DFT results

DFT-r2SCAN run on HfTa (Fd-3m) finished: theoretical bandgap = 0.00 eV
DFT-HSE06 run on MnZn3Te4 (P-42m), ε_biax = -0.8% in the (110) plane finished: theoretical bandgap = 2.26 eV
DFT (LDA) run on GaAlAsBi (P3m1) finished: theoretical bandgap = 0.00 eV
DFT-r2SCAN run on TiP (P-6m2) finished: theoretical bandgap = 0.00 eV
DFT-HSE06 run on TaWGeSi3 (P4mm), ε_biax = -1.6% in the (100) plane finished: theoretical bandgap = 0.00 eV
DFT-HSE06 run on InAl2P2Sb (Cm) finished: theoretical bandgap = 1.70 eV
DFT-HSE06 run on Lu2CN2O2 (P-3m1) finished: theoretical bandgap = 5.20 eV
LC-ωPBE run on SrCd3S4 (P4/mmm) finished: theoretical bandgap = 6.02 eV
HISS run on LaHgS2 (Pmma) finished: theoretical bandgap = 0.00 eV
DFT-PBEsol run on Al3NP2 (P-4m2), -1.5% [001] uniaxial strain finished: theoretical bandgap = 0.46 eV
DFT-HSE06 run on LaYSn2 (P4/mmm) finished: theoretical bandgap = 0.00 eV
DD-r2SCANH run on AgTlI2 (I4/mcm), at a pressure of 3 GPa finished: theoretical bandgap = 2.25 eV